Simulation summary

reaction RuOF4(g) + 2 N2H4(g) → Ru(s) + NHNH(g) + N2(g) + H2O(g) + 4 HF(g); ωB97M-V with measured sublimation enthalpies (remark: this method missed its lab check); heat of reaction at 298 K (ΔH) -6.17 eV
the reaction Mo(CH2CHCH2)4(g) + 6 HCHO(g) → Mo(s) + 6 C2H2(g) + 6 CO(g) + 10 H2(g); CCSD(T) with measured sublimation enthalpies; heat of reaction at 298 K (ΔH) 10.89 eV
reaction 1/2 [RhCl(CO)2]2(g) + 1/2 HCOOH(g) → Rh(s) + 1/2 CO2(g) + 2 CO(g) + HCl(g); CCSD(T) with measured sublimation enthalpies; heat of reaction at 298 K (ΔH) 0.80 eV